{"compound": "intermetallic SrMg", "space_group": "Pm3̄m", "method": "r²SCAN", "rms displacement along one axis at 0 K (Sr) [Å]": 0.052, "rms displacement along one axis at 0 K (Mg) [Å]": 0.077}
{"compound": "barium samarium nickel oxide (BaSm₂NiO₅)", "space_group": "Immm", "method": "r2SCAN+U", "rms displacement along one axis at 0 K (Ba) [Å]": 0.040, "rms displacement along one axis at 0 K (Sm) [Å]": 0.030, "rms displacement along one axis at 0 K (Ni) [Å]": 0.041, "rms displacement along one axis at 0 K (O) [Å]": 0.060}
{"compound": "Mg3MoN4", "space_group": "Pmn21", "method": "r²SCAN", "rms displacement along one axis at 0 K (Mg) [Å]": 0.051, "rms displacement along one axis at 0 K (Mo) [Å]": 0.031, "rms displacement along one axis at 0 K (N) [Å]": 0.053}
{"compound": "rubidium lithium sulfide (RbLiS)", "space_group": "P4/nmm", "method": "r²SCAN", "rms displacement along one axis at 0 K (Rb) [Å]": 0.052, "rms displacement along one axis at 0 K (Li) [Å]": 0.092, "rms displacement along one axis at 0 K (S) [Å]": 0.058}
{"compound": "B2 CoGa", "method": "r²SCAN", "rms displacement along one axis at 0 K (Co) [Å]": 0.040, "rms displacement along one axis at 0 K (Ga) [Å]": 0.038}
{"compound": "strontium manganese hafnium oxide (Sr₂MnHfO₆)", "space_group": "C2/m", "method": "r2SCAN+U", "rms displacement along one axis at 0 K (Sr) [Å]": 0.040, "rms displacement along one axis at 0 K (Mn) [Å]": 0.033, "rms displacement along one axis at 0 K (Hf) [Å]": 0.026, "rms displacement along one axis at 0 K (O) [Å]": 0.059}
{"compound": "sodium tetrafluoroberyllate", "space_group": "P2₁/c", "method": "r²SCAN", "rms displacement along one axis at 0 K (Na) [Å]": 0.066, "rms displacement along one axis at 0 K (Be) [Å]": 0.063, "rms displacement along one axis at 0 K (F) [Å]": 0.068}
{"compound": "strontium hafnium tungsten oxide (SrHfWO₆)", "space_group": "P3̄1c", "method": "r²SCAN", "rms displacement along one axis at 0 K (Sr) [Å]": 0.043, "rms displacement along one axis at 0 K (Hf) [Å]": 0.032, "rms displacement along one axis at 0 K (W) [Å]": 0.030, "rms displacement along one axis at 0 K (O) [Å]": 0.057}
{"compound": "rubidium palladium fluoride (RbPd₂F₅)", "space_group": "Imma", "method": "r²SCAN", "rms displacement along one axis at 0 K (Rb) [Å]": 0.057, "rms displacement along one axis at 0 K (Pd) [Å]": 0.039, "rms displacement along one axis at 0 K (F) [Å]": 0.070}
{"compound": "Ti₆Si₂B", "space_group": "P6̄2m", "method": "r²SCAN", "rms displacement along one axis at 0 K (Ti) [Å]": 0.040, "rms displacement along one axis at 0 K (Si) [Å]": 0.046, "rms displacement along one axis at 0 K (B) [Å]": 0.060}
{"compound": "gold iridium sulfide (AuIr₅S₈)", "space_group": "F4̄3m", "method": "r²SCAN", "rms displacement along one axis at 0 K (Au) [Å]": 0.037, "rms displacement along one axis at 0 K (Ir) [Å]": 0.029, "rms displacement along one axis at 0 K (S) [Å]": 0.044}
{"compound": "intermetallic SrCo₂Al₉", "space_group": "P6/mmm", "method": "r²SCAN", "rms displacement along one axis at 0 K (Sr) [Å]": 0.050, "rms displacement along one axis at 0 K (Co) [Å]": 0.037, "rms displacement along one axis at 0 K (Al) [Å]": 0.052}
{"compound": "M'-dysprosium tantalate", "method": "r²SCAN", "rms displacement along one axis at 0 K (Dy) [Å]": 0.029, "rms displacement along one axis at 0 K (Ta) [Å]": 0.026, "rms displacement along one axis at 0 K (O) [Å]": 0.054}
{"compound": "BaTe3", "space_group": "P-421m", "method": "r2SCAN+rVV10", "rms displacement along one axis at 0 K (Ba) [Å]": 0.045, "rms displacement along one axis at 0 K (Te) [Å]": 0.043}
{"compound": "calcium chromium titanium oxide (Ca₃Cr₂Ti₃O₁₂)", "space_group": "Ia3̄d", "method": "r2SCAN+U", "rms displacement along one axis at 0 K (Ca) [Å]": 0.048, "rms displacement along one axis at 0 K (Cr) [Å]": 0.037, "rms displacement along one axis at 0 K (Ti) [Å]": 0.038, "rms displacement along one axis at 0 K (O) [Å]": 0.056}
{"compound": "cobalt diphosphide", "space_group": "P2₁/c", "method": "r²SCAN", "rms displacement along one axis at 0 K (Co) [Å]": 0.033, "rms displacement along one axis at 0 K (P) [Å]": 0.042}